Calculated properties

FeNiP in No. 129 by r²SCAN+rVV10 => ΔH_f -0.42 eV atom⁻¹